DFT results

crystal & space group & case & method & remark & formation energy [eV] \\
\hline
Zr$_2$Ni$_4$GaSb & P$\bar{3}$m1, #164 & neutral antimony vacancy, 32-atom supercell, elemental reference states & MS1 & doubtful: it includes the strain energy of another functional's geometry & 3.52 \\
RaGa2SiSe6 & P1 & neutral Se vacancy (site 5 of 6), 30-atom cell, from the pure elements & r²SCAN & - & 2.13 \\
La$_2$Rh$_3$AlSi$_4$ & P$\bar{4}$m2, #115 & neutral rhodium vacancy (5-fold site), 30-atom supercell, elemental reference states & PET-MAD-S 1.6 (machine-learned potential) & - & 1.92 \\
FeAs$_2$O & Pmc2$_1$, #26 & neutral oxygen interstitial, 32-atom supercell, elemental reference states & SOGGA & doubtful: it includes the strain energy of another functional's geometry & -1.84 \\
Cd$_2$HgTe$_3$ & P3m1, #156 & neutral cadmium vacancy (site 4 of 4), 36-atom supercell, elemental reference states & PBEsol+D3(BJ) & doubtful: it includes the strain energy of another functional's geometry & 2.54 \\
Sn$_4$Ge$_3$ & P1, #1 & neutral germanium vacancy (site 1 of 6), Sn-rich case, periodic cell with 28 atoms & vdW-DF2 & doubtful: it includes the strain energy of another functional's geometry & -0.05 \\
TiMoAl$_6$ & P4/mmm, #123 & neutral aluminum on the molybdenum site, 32-atom supercell, elemental reference states & r²SCAN+SOC & - & 2.11 \\
ScTi$_2$VO$_6$ & R3, #146 & neutral scandium vacancy, 40-atom supercell, elemental reference states & r²SCAN+rVV10 & doubtful: it includes the strain energy of another functional's geometry & 3.78 \\